Task: estimate the DFT-PBE result for gold(III) oxide(010) surface [Fdd2] (9.6 Å slab) (remark: doubtful: it includes the strain energy of another functional's geometry).
Answer: specific surface energy 1.1 J/m^2